Computed values

## AuInPd$_2$Sn (No. 156)
DFT (PBEsol) results
electronic density of states near the Fermi level (within about 0.4 eV): 0.401 states/eV per atom